DFT results

α-cristobalite SiO2(101) bearing 4.9 single silanols per nm² plus 2.5 added HF per nm², one impact of a neutral 25 eV Ar atom, perpendicular incidence, target point 0.1 Å from the highest Si, line 0.65 Å from F lying 0.4 Å above the top and 0.10 Å from Si lying 1.1 Å below the top, substrate at 0 K by r2SCAN molecular dynamics (remark: not checked against measurements; one trajectory, not a mean) => angle of reflection θ_r of Ar relative to the normal 46 degrees, change in flight direction of the Ar projectile on reflection 134 degrees